DFT results

Q: What does r²SCAN give for CaNi3AlB [P6/mmm, #191]?
A: The formation energy per atom is -0.51 eV atom⁻¹.

Task: estimate the r2SCAN+rVV10 result for Ta4NbSe10 [R3m, #160].
Answer: average volume of tantalum atoms by Bader partitioning 14.0 Å3, average volume of niobium atoms by Bader partitioning 13.9 Å3 and average volume of selenium atoms by Bader partitioning 26.6 Å3